Calculated properties

compound & symmetry & system & method & remark & site spin magnetisation (Voronoi-cell integration) [electrons] \\
\hline
monoclinic HfO2 & No. 14 & titanium–carbon complex (Ti(Hf)–C(O)), charge +1, spin 1/2, on the O site with 3 Hf at a mean 2.08 Å, about C1 symmetry, nucleus: Hf with 6 O at 2.04 to 2.24 Å and 1 C at 2.36 Å, 2.36 Å from the atom with the most spin & r2SCAN on HSE06 geometries & this charge is never the stable one & 0.009 \\